Computed values

Formula & Symmetry & Case & Functional & Remark & Result & experiment \\
\hline
NbOBr2I & C2/m, #12 & - & r²SCAN+D3(BJ) & - & average bond length from Nb to its 2 closest atoms 1.923 angstrom & - \\
ordered Ta0.5Nb0.5Mo & Fm-3m, #225 & - & DFT (PBEsol) & - & νH 0.338; longitudinal acoustic velocity (polycrystalline average) 5.492 km/s; vt (polycrystal) 2.717 km/s; θD^el 358.1 K & - \\
ordered In0.2Ga0.8Sb & I-4, #82 & - & DFT (r2SCAN) & - & average volume per atom 30.0 Å³/atom & - \\
SrAl2Si2O8 (strontium aluminosilicate) & P-3, #147 & - & HSE06+BSE & - & binding energy E_bind of the lowest momentum-direct exciton 1.008 eV; optical gap (lowest bright exciton) 5.829 eV; index of refraction at 589 nm (excitons included) 1.661 & SrAl2Si2O8 (phase not stated): refractive index 1.586 (at 589 nm, greatest principal value, synthetic fibres, feldspar structure uncertain) \\
BaAgAu2Zn & I-4m2 & - & optB86b-vdW & - & DOS within ~0.2 eV of EF 0.436 states/eV per atom & - \\
Heusler SnPd2Hf & - & (001) plane strained biaxially by +1.6% & hybrid DFT (HSE06) & without LO-TO splitting & ω_max(Γ) 154 cm^-1 & - \\
ordered Zn0.5Cd0.5Se & P4/mmm, #123 & - & DFT (r2SCAN) & - & formation energy per atom -0.55 eV atom⁻¹ & - \\
PdCoGe4 & R-3m, #166 & (0001) plane strained biaxially by -2% & DFT (r2SCAN) & - & average volume per atom 16.3 Å³/atom & - \\
Mg2CaS3 & Immm, #71 & - & DFT (PBEsol) & - & reciprocal of the direction-averaged inverse hole effective mass 0.532 m_0; Hill shear modulus 46.14 GPa; isotropic Young's modulus in the Voigt–Reuss–Hill (VRH) scheme 113.7 GPa; νH 0.232; longitudinal acoustic velocity (polycrystalline average) 7.028 km/s; vt (polycrystal) 4.150 km/s & - \\
PbSn8Ge & P4/m, #83 & - & MACE-MPA-0 (machine-learned potential) & doubtful: it relaxed to a cell whose proportions differ from the given one's by over 8% & average volume per atom 27.3 Å³/atom & - \\
NaGaGeS4 & I-4 & - & PET-OMAD-S (machine-learned potential) & - & Hill shear modulus 9.19 GPa; isotropic Young's modulus in the Voigt–Reuss–Hill (VRH) scheme 24.44 GPa; elastic constant C11 46.86 GPa; elastic constant C12 14.05 GPa; elastic constant C13 18.68 GPa; elastic constant C33 25.71 GPa & - \\
Sr2NaNSe & P4/mmm, #123 & - & vdW-DF3-opt1 & - & average volume per atom 23.4 Å³/atom & - \\
AlSc3Si2 & Immm, #71 & - & r²SCAN+D3(BJ)-ATM & - & DOS within ~0.4 eV of EF 0.511 states/eV per atom & - \\
ZrMgSb & P4/nmm, #129 & - & rev-vdW-DF2 & - & formation energy per atom -0.56 eV atom⁻¹ & - \\
ZrV2S5Te & P3m1, #156 & - & r²SCAN+D3(BJ) & - & min. optical phonon freq. at Γ (imag. as negative) 21.11 cm^-1 & - \\
HfRhPdSn & F-43m & on the lattice of HfRhNiSn & HISS & - & DOS within ~0.2 eV of EF 0.399 states/eV per atom; average vF 5.570 10⁵ m/s & - \\
CsTlCaBrI3 & Imm2 & - & HISS & doubtful & reciprocal of the direction-averaged inverse hole effective mass 2.466 m_0 & - \\
CuRuZrMg & P4mm, #99 & - & DFT (r2SCAN) & - & ρ(300 K) 26.0 uOhm cm & - \\
ordered Cs2NaAs0.5P0.5 & P-6m2, #187 & - & DFT (r2SCAN) & - & electron effective mass 0.19 m_0 & - \\
orthorhombic barium titanium oxide & - & [010]–[001] shear strain: +4.5% & hybrid DFT (HSE06) & doubtful: the cell may not be fully relaxed & calculated minimum direct energy gap 3.875 eV & unstrained BaTiO3 (P4mm): smallest direct gap 3.05 eV (298 K, optical absorption) \\
Sn3PdY2 & Cm, #8 & in the Ca2PdSn3 lattice & DFT (r2SCAN) & - & direction-averaged Drude plasma frequency 3.011 eV; direction-averaged resistivity scaling figure of merit (ρ0λ) 25.07 10⁻¹⁶ Ω m² & - \\
BaRhAsO6 & P312 & - & HISS & - & magnetic moment per atom 0.22 Bohr magnetons per atom & - \\
NiNb & Pmma, #51 & - & PBEsol+DMFT & - & calculated band gap 0.00 eV & - \\
MgPb2HgTe4 & P2/m & - & DFT (r2SCAN) & - & formation energy per atom -0.48 eV atom⁻¹ & - \\